Crystal & Space group & Theory & Result & expt. \\
\hline
ScIrAl & Pnma, No. 62 & DFT-r2SCAN & mean Bader charge (Sc) 1.62 e; mean Bader charge (Ir) -3.39 e; mean Bader charge (Al) 1.77 e & - \\
LaMg$_2$Cu$_2$Ge$_2$ & R$\bar{3}$m, No. 166 & DFT-r2SCAN & volume 18.9 Å³ per atom & - \\
LaCu$_5$ & F$\bar{4}$3m, No. 216 & DFT-r2SCAN & calculated band gap 0.00 eV & LaCu5 (Haucke compound, P6/mmm): band gap 0 eV (a metal, no gap) \\
tetragonal Tl-2201 & - & r2SCAN+U & field gradient Vzz (Tl) -73.9 ×10²¹ V/m²; field gradient's asymmetry (Tl) 0.00; field gradient Vzz (Ba) -1.32 ×10²¹ V/m²; field gradient's asymmetry (Ba) 0.00; quadrupole coupling size (Ba) 7.55 MHz; highest NQR line (Ba) 3.77 MHz & - \\